- Ta–O bond cleavage in TaO(OH)$_2$-OTaO(OH)$_2$ (Ta$_2$O$_5$ cluster model) by HF$_2$⁻ and NH$_4$⁺ in aqueous solution, via initial addition of the incoming ligand to the metal, 1 M etchant as a preformed complex, 3 added explicit waters: PBE0-D3(BJ)/SMD//B3LYP-D4 (remark: this method missed its lab check; the change with temperature is unreliable; rough, as its top isn't a saddle; the metal has fewer neighbors than in many solids, so may react far more easily than its film; the metal may hold too few waters; ωB97M-V's barriers on metals are below measured ones; forms with a further bridge, which can be much lower, were left out) per-bond log10 TST rate (rate in s⁻¹) for 1 M preassociated etchant at T = 80 °C 3.9
- neutral Ga–P bond hydrolysis in Ga(OH)$_2$(H$_2$O)–PH$_2$ (GaP cluster model) in water, +3 explicit H2O, pure H2O, hydrolysis: r2SCAN-D4/SMD//B3LYP-D4 (remark: this method missed its lab check; the change with temperature is unreliable; the metal has fewer neighbors than in many solids, so may react far more easily than its film; the metal may hold too few waters; ωB97M-V's barriers on metals are below measured ones) log₁₀(k$_{TST}$/s⁻¹) per bond (pure H₂O, 80 °C) 4.6, log₁₀(k$_{TST}$/s⁻¹) per bond (pure H₂O, 160 °C) 5.3
- cleavage of the Si–N bond of the silicon nitride cluster model Si(NHSiH$_3$)(NH$_2$)$_2$-NHSiH$_3$ by HF in aqueous solution, 1 M etchant, 3 more waters treated explicitly, associative channel: LC-ωPBE-D3(BJ)/SMD//B3LYP-D4 (remark: this method missed its lab check; the change with temperature is unreliable; probably overstates the barrier, as another protonated group would leave first; ωB97M-V's Si-N barriers are far below those from measured etch rates) log10 of the reaction rate per bond in 1/s from the Eyring equation at 80 °C with 1 M etchant 3.7
- Si-N cleavage reaction in silicon nitride wet etching by aqueous OH⁻ (model cluster SiF₃-NHSi(OH)₃), 3 further explicit waters, etchant at 1 mol/L, associative path: ωB97M-V/C-PCM//B3LYP-D4 (remark: this method missed its lab check; the change with temperature is unreliable; ωB97M-V's Si-N barriers are far below those from measured etch rates) log10 of the reaction rate per bond in 1/s from the Eyring equation at 80 °C with 1 M etchant 2.9
- OH⁻-induced splitting of Hf(OH)$_3$-OHf(OH)$_3$ (HfO$_2$ model cluster) at its Hf–O bond under aqueous conditions, no further explicit waters, etchant at 1 mol/L, hydrolysis: LC-ωPBE-D3(BJ)/SMD//B3LYP-D4 (remark: this method missed its lab check; the change with temperature is unreliable; the metal has fewer neighbors than in many solids, so may react far more easily than its film; the metal may hold too few waters; with so few waters the separated reactants lie too high, so the etchant seems too reactive; ωB97M-V's barriers on metals are below measured ones; forms with a further bridge, which can be much lower, were left out) log10 of the reaction rate per bond in 1/s from the Eyring equation at 80 °C with 1 M etchant -2.3
- Si–O bond scission in aqueous Si(OSiH$_3$)$_2$(OH)-OSiH$_3$, a molecular model of SiO$_2$, by H2O with the aid of NH$_3$, 1 M etchant, 3 more waters treated explicitly, associative channel: PBE0-D3(BJ)/SMD//B3LYP-D4 (remark: this method missed its lab check; the change with temperature is unreliable) log10 of the reaction rate per bond in 1/s from the Eyring equation at 80 °C with 1 M etchant 2.6
- the aqueous cleavage of the Sn-N bond of Sn(OH)3-NHSn(OH)3 (a cluster model of the oxidised surface of a nitride of Sn) by H3PO4, 3 further explicit waters, etchant at 1 mol/L, a path on which the metal first binds the new group: LC-ωPBE-D3(BJ)/SMD//B3LYP-D4 (remark: this method missed its lab check; the change with temperature is unreliable; rough, as its top isn't a saddle; the metal has fewer neighbors than in many solids, so may react far more easily than its film; the metal may hold too few waters; ωB97M-V's barriers on metals are below measured ones; forms with a further bridge, which can be much lower, were left out) log10 of the reaction rate per bond in 1/s from the Eyring equation at 80 °C with 1 M etchant 3.5, log10 of the reaction rate per bond in 1/s from the Eyring equation at 160 °C with 1 M etchant 5.4
- the aqueous oxidation of the Si-Si bond of Si(OH)-Si under the dimer of a nine-atom cage cut from Si(100) and capped with H (a cluster model of silicon) by peracetic acid, 3 further explicit waters, etchant at 1 mol/L, multistep oxidation: r2SCAN-D4/SMD//B3LYP-D4 (remark: this method missed its lab check; the change with temperature is unreliable) log10 of the reaction rate per bond in 1/s from the Eyring equation at 80 °C with 1 M etchant 2.2
- the aqueous cleavage of the Si-O bond of Si(OSiH3)F2-OSiH3 (a cluster model of SiO2) by NH3, 3 further explicit waters, etchant at 1 mol/L, associative path: LC-ωPBE-D3(BJ)/SMD//B3LYP-D4 (remark: this method missed its lab check; the change with temperature is unreliable) log10 of the reaction rate per bond in 1/s from the Eyring equation at 80 °C with 1 M etchant 3.3
- Si–Cl bond cleavage in SiCl$_2$(OH)-Cl by F⁻ in aqueous solution, 1 M etchant, 3 more waters treated explicitly, associative channel: PBE0-D3(BJ)/SMD//B3LYP-D4 (remark: this method missed its lab check; the change with temperature is unreliable) log10 of the reaction rate per bond in 1/s from the Eyring equation at 80 °C with 1 M etchant 5.4
- acid hydrolysis of the Sn–O bond in the SnO$_2$ cluster model Sn(OH)$_3$-OSn(OH)$_3$ by aqueous H$_3$O⁺, hydrolysis reaction, 2 additional explicit waters, etchant concentration 1 mol/L: r2SCAN-D4/SMD//B3LYP-D4 (remark: this method missed its lab check; the change with temperature is unreliable; the metal has fewer neighbors than in many solids, so may react far more easily than its film; the metal may hold too few waters; ωB97M-V's barriers on metals are below measured ones; forms with a further bridge, which can be much lower, were left out) log10 of the reaction rate per bond in 1/s from the Eyring equation at 80 °C with 1 M etchant 4.4, log10 of the reaction rate per bond in 1/s from the Eyring equation at 160 °C with 1 M etchant 5.8
- aqueous reaction of [GeF$_4$-F]⁻ with H2O, aided by HF, that breaks the Ge–F bond, 1 M etchant, 3 more waters treated explicitly, associative channel: LC-ωPBE-D3(BJ)/SMD//B3LYP-D4 (remark: this method missed its lab check; the change with temperature is unreliable) log10 of the reaction rate per bond in 1/s from the Eyring equation at 80 °C with 1 M etchant 3.5